First-principles data

1. ordered GaP₀.₈As₀.₂ in Imm2, orthorhombic: HSE06@PBE calculated direct band gap 2.074 eV; vs experimental value: GaP0.8As0.2 (alloy, F-43m): smallest direct gap = 2.44 eV (polycrystal, 1e+17 carriers per cm³, 300 K, electroreflectance)
2. SnHf₂S₆ in P3̄m1, trigonal, neutral Sn-on-S antisite (site 3 of 3), 36-atom cell: PBE+D3(BJ) (remark: doubtful: the moment doesn't fit the electron count, so bands are partly filled on this k-mesh) total magnetic moment per cell 0.998 μB, maximum atom-resolved spin moment 0.116 μB
3. NiRhAs(001) in P4/nmm, tetragonal, 12.2 Å film: r2SCAN meta-GGA density of electronic states g(E) within roughly 0.2 eV on either side of the Fermi level 0.316 states/eV per atom
4. Sn₂Cu₂La in P4/nmm, tetragonal: DFT-LDA (remark: doubtful) density of electronic states g(E) within roughly 0.2 eV on either side of the Fermi level 0.340 states/eV per atom